1. Ta3W2N5 (Amm2): MACE-MPA-0 (machine-learned potential) E$_{form}$ -0.74 eV per atom
2. antifluorite Ir$_2$P: DFT (r2SCAN) E$_{form}$ -0.47 eV per atom
3. GaScO$_3$ (Cm, #8): RPBE (remark: doubtful: it includes the strain energy of another functional's geometry) E$_{form}$ -2.40 eV per atom
4. CaHF (F$\bar{4}$3m, #216): PET-MAD-S 1.6 (machine-learned potential) E$_{form}$ -2.44 eV per atom
5. antiperovskite CdCNi$_3$: DFT (LDA) E$_{form}$ -0.05 eV per atom
6. SnCdS2 (P4/mmm): DFT-PBEsol E$_{form}$ -0.49 eV per atom
7. C15 CaAl$_2$: MACE-MPA-0 (machine-learned potential) E$_{form}$ -0.34 eV per atom; vs measured: formation enthalpy = -100 kJ/mol, or -0.346 eV/atom
8. La2FeAlO6 (P4/mmm): DFT (LDA) (remark: doubtful: it includes the strain energy of another functional's geometry) E$_{form}$ -3.17 eV per atom
9. Nb$_2$Se$_5$ (I4/mmm, #139): DFT-PBE (remark: doubtful: it includes the strain energy of another functional's geometry) E$_{form}$ -0.29 eV per atom
10. ordered Cd$_{0.75}$Zn$_{0.25}$S (Pm, #6): DFT-PBEsol E$_{form}$ -0.66 eV per atom
11. ordered InP$_{0.5}$As$_{0.5}$ (Ama2, #40): MACE-MPA-0+D3(BJ) (machine-learned potential) E$_{form}$ -0.18 eV per atom
12. B2NP (P-6m2): rVV10 E$_{form}$ 0.10 eV per atom
13. SbO$_2$ (I4$_1$/amd, #141): PBE+D3 (remark: doubtful: it includes the strain energy of another functional's geometry) E$_{form}$ -1.14 eV per atom; vs measured: Sb2O4 (phase not stated): formation enthalpy = -895 kJ/mol (298 K)
14. ordered Ga$_{0.5}$Al$_{0.5}$N (Pmn2$_1$, #31): DFT (r2SCAN) E$_{form}$ -1.14 eV per atom
15. TiHf2TaO8 (P2): DFT-PBEsol E$_{form}$ -3.27 eV per atom
16. Zn4GeSi3N8 (P-4): DFT (r2SCAN) E$_{form}$ -0.84 eV per atom
17. AuCu$_2$ (P$\bar{3}$m1, #164): LAK (remark: doubtful: it includes the strain energy of another functional's geometry) E$_{form}$ 0.07 eV per atom
18. Sr$_2$CoVO$_6$ (P4/mmm, #123): DFT-PBEsol E$_{form}$ -2.42 eV per atom
19. Ti$_4$C$_3$N (R$\bar{3}$m, #166): DFT-PBE E$_{form}$ -1.16 eV per atom
20. Ge$_4$SSe$_2$Te (Pm, #6): r2SCAN+rVV10 E$_{form}$ -0.17 eV per atom
21. Cu$_6$SnPb (Pmm2, #25): PET-MAD-S 1.6 (machine-learned potential) E$_{form}$ 0.10 eV per atom
22. Au2In2SeS3 (C2): r2SCAN+D3(BJ)-ATM E$_{form}$ -0.47 eV per atom
23. TaWCrN$_3$ (P3m1, #156): MACE-MPA-0 (machine-learned potential) E$_{form}$ -0.55 eV per atom
24. Na$_2$LaBiSb (P4/nmm, #129): DFT (r2SCAN) (remark: doubtful: it includes the strain energy of another functional's geometry) E$_{form}$ -0.61 eV per atom